Simulation summary

Within r2SCAN meta-GGA, Ti2SSeTe2 [P3m1] (on the lattice of Hf2SSeTe2) is found to have a theoretical VBM–CBM gap of 0.00 eV.

Li$_{3}$Ru [#194] was studied in r2SCAN meta-GGA, where its density of electronic states g(E) within roughly 0.2 eV on either side of the Fermi level equals 0.645 states/eV per atom, its spin polarisation near the Fermi level equals -73.48 % and its largest on-site spin moment equals 1.308 Bohr magnetons.

Within MACE-MPA-0+D3(BJ) (machine-learned potential), MgZn$_{3}$O$_{4}$ [#166] is found to have a ΔH$_{f}$ of -1.85 eV atom⁻¹.

Sc3Zr [P4/mmm] was studied in HSE06 hybrid DFT, where its theoretical VBM–CBM gap equals 0.00 eV.

MgCd$_{3}$S$_{2}$Se$_{2}$ [#42] was studied in DFT (PBEsol), where its average volume per atom equals 25.8 Å³ per atom.

Within PBEsol+SOC, In$_{3}$PSb$_{2}$ [#156] is found to have a theoretical VBM–CBM gap of 0.00 eV.

Within DFT (PBEsol), Ru$_{2}$GaAl [#123] is found to have a c$_{13}$ of 170.1 GPa, a c$_{33}$ of 335.7 GPa, a c$_{44}$ of 134.2 GPa, a ν$_{VRH}$ of 0.288, a polycrystalline longitudinal elastic wave velocity v$_{l}$ of 6.325 km s⁻¹ and a transverse acoustic velocity v$_{T}$ in polycrystalline form of 3.448 km s⁻¹.

Rb$_{2}$CrF$_{5}$ [#123] ((001) in-plane biaxial strain of +1.5%) was studied in PET-OMat-S+D3(BJ) (machine-learned potential), where its highest phonon frequency at q = 0 for the cell used in the calculation equals 594.7 cm-1, its E$_{strained}$ − E$_{unstrained}$ equals 1.144 meV per atom and its half-trace of the in-plane stress tensor (compression negative) equals 0.611 GPa.

Cd$_{3}$Zn$_{2}$Te$_{5}$ [#119] was studied in r2SCAN meta-GGA (remark: without LO-TO splitting), where its highest optical phonon frequency at Γ equals 183 cm-1.

ZnTl$_{2}$SiSe$_{4}$ [#121] was studied in PET-OMat-S (machine-learned potential) (remark: without LO-TO splitting), where its highest optical phonon frequency at Γ equals 396 cm-1.

RbZn5 [P6/mmm] was studied in r2SCAN+SOC, where its average volume per atom equals 20.0 Å³ per atom.

LiCu$_{3}$TiTe$_{4}$ [#215] was studied in DFT (PBEsol), where its softest optical mode frequency at q = 0 (negative if unstable) equals 57.28 cm-1, its mean clamped-ion dielectric constant equals 9.658, its orientationally averaged refractive index in the long-wavelength limit equals 3.108 and its optical anisotropy Δn (n$_{e}$ − n$_{o}$) equals 0.000.